Computed values

near-interface N_O in an a-HfO2/a-InGaZn4O7 stack, a-InGaZn4O7 side, 6.5 Å from interface 2, local coordination 1 Ga + 1 In + 2 Zn by HSE06 (remark: one site in one model; the glass itself may hold the carrier; includes a wider rearrangement of the stack; not converged with the cell's size; an unsure charge correction; this method missed its lab check) → thermodynamic transition level ε(+5/-1) relative to the valence band maximum of amorphous InGaZn4O7 1.90 eV, depth of the (+5/-1) defect level below the conduction band edge of amorphous InGaZn4O7 0.57 eV, thermodynamic transition level ε(+5/-1) relative to the valence band maximum of amorphous HfO2 1.93 eV, depth of the (+5/-1) defect level below the conduction band edge of amorphous HfO2 3.62 eV